DFT results

| formula | space group | case | method | remark | result |
|---|---|---|---|---|---|
| TiCr2 | Fd-3m | - | PBEsol | not checked against measurements | squared Drude plasma energy 18.2 eV² |
| ScNi2In | Fm-3m | - | PBEsol | not checked against measurements | squared Drude plasma energy 28.3 eV² |
| FeB-type TiSi | Pnma | - | r2SCAN | not checked against measurements | squared Drude plasma energy (along a) 5.83 eV²; squared Drude plasma energy (along b) 6.24 eV²; squared Drude plasma energy (along c) 6.03 eV² |
| Sc2RuIn | P4/mmm | - | r2SCAN | not checked against measurements | squared Drude plasma energy (along a) 13.9 eV²; squared Drude plasma energy (along c) 28.4 eV² |
| C49 TiSi2 | Cmcm | - | r2SCAN | not checked against measurements | squared Drude plasma energy (along a) 13.3 eV²; squared Drude plasma energy (along b) 5.24 eV²; squared Drude plasma energy (along c) 14.4 eV² |
| B19 WIr | - | - | RPBE | not checked against measurements | squared Drude plasma energy (along a) 41.9 eV²; squared Drude plasma energy (along b) 44.7 eV²; squared Drude plasma energy (along c) 35.7 eV² |
| W5Si3 | I4/mcm | - | r2SCAN | not checked against measurements | squared Drude plasma energy (along a) 13.9 eV²; squared Drude plasma energy (along c) 12.2 eV² |
| SrNi2Ge | P63/mmc | - | r²SCAN + SOC | not checked against measurements | squared Drude plasma energy (along a) 41.0 eV²; squared Drude plasma energy (along c) 2.63 eV² |
| Ta2Be | I4/mcm | - | r2SCAN | not checked against measurements | squared Drude plasma energy (along a) 16.3 eV²; squared Drude plasma energy (along c) 23.9 eV² |
| YAu2Si2 | I4/mmm | - | RPBE | not checked against measurements | squared Drude plasma energy (along a) 23.9 eV²; squared Drude plasma energy (along c) 25.0 eV² |
| YCo2Si2 | I4/mmm | - | PBEsol | not checked against measurements | squared Drude plasma energy (along a) 12.0 eV²; squared Drude plasma energy (along c) 23.3 eV² |
| hexagonal close-packed Os | - | - | PBEsol | not checked against measurements | squared Drude plasma energy (along a) 65.1 eV²; squared Drude plasma energy (along c) 90.1 eV² |
| Ni2Si | Pnma | - | RPBE | not checked against measurements | squared Drude plasma energy (along a) 17.7 eV²; squared Drude plasma energy (along b) 17.9 eV²; squared Drude plasma energy (along c) 15.7 eV² |
| YNi2Ge2 | I4/mmm | - | r²SCAN + SOC | not checked against measurements | squared Drude plasma energy (along a) 19.4 eV²; squared Drude plasma energy (along c) 31.5 eV² |
| SnP | I4mm | - | PBEsol | not checked against measurements | squared Drude plasma energy (along a) 77.1 eV²; squared Drude plasma energy (along c) 13.2 eV² |
| L12 TiIr3 | Pm-3m | - | r²SCAN + SOC | not checked against measurements | squared Drude plasma energy 30.2 eV² |
| LaPd | Cmcm | - | RPBE | not checked against measurements | squared Drude plasma energy (along a) 19.6 eV²; squared Drude plasma energy (along b) 15.4 eV²; squared Drude plasma energy (along c) 26.7 eV² |
| L12 LaSn3 | Pm-3m | - | r2SCAN | not checked against measurements; the lattice has imaginary phonons at 295 K in one or more functionals | squared Drude plasma energy 52.1 eV² |
| AuCu3-type YIn3 | Pm-3m | - | RPBE | not checked against measurements | squared Drude plasma energy 38.5 eV² |
| Ta2AlC MAX phase | - | - | r²SCAN + SOC | not checked against measurements | squared Drude plasma energy (along a) 32.7 eV²; squared Drude plasma energy (along c) 4.82 eV² |
| cubic YSn3 | - | - | PBEsol | not checked against measurements | squared Drude plasma energy 56.4 eV² |
| AuIn2 | Fm-3m | - | r²SCAN + SOC | not checked against measurements | squared Drude plasma energy 51.9 eV² |
| MgCu4In | F-43m | - | PBEsol | not checked against measurements | squared Drude plasma energy 45.6 eV² |
| hcp Mg | - | - | r2SCAN | not checked against measurements | squared Drude plasma energy (along a) 51.6 eV²; squared Drude plasma energy (along c) 60.6 eV² |
| LuCd2 | P6/mmm | - | RPBE | not checked against measurements; the lattice has imaginary phonons at 295 K in one or more functionals | squared Drude plasma energy (along a) 28.2 eV²; squared Drude plasma energy (along c) 46.5 eV² |
| D022 Al3Nb | - | Strukturbericht D0_22 | PBEsol | not checked against measurements | squared Drude plasma energy (along a) 2.68 eV²; squared Drude plasma energy (along c) 3.24 eV² |
| Ni2Ga3 | P-3m1 | - | PBEsol | not checked against measurements | squared Drude plasma energy (along a) 34.7 eV²; squared Drude plasma energy (along c) 21.0 eV² |
| MgCu2-type HfMo2 | - | - | r2SCAN | not checked against measurements | squared Drude plasma energy 26.5 eV² |
| LiIr | P-6m2 | - | PBEsol | not checked against measurements | squared Drude plasma energy (along a) 75.5 eV²; squared Drude plasma energy (along c) 0.267 eV² |
| 6R-CaSi2 | R-3m | - | PBEsol | not checked against measurements | squared Drude plasma energy (along a) 10.5 eV²; squared Drude plasma energy (along c) 5.67 eV² |
| Pd2B | Pnnm | - | PBEsol | not checked against measurements | squared Drude plasma energy (along a) 34.4 eV²; squared Drude plasma energy (along b) 47.9 eV²; squared Drude plasma energy (along c) 16.1 eV² |
| L12 ScIr3 | - | - | r²SCAN + SOC | not checked against measurements | squared Drude plasma energy 31.0 eV² |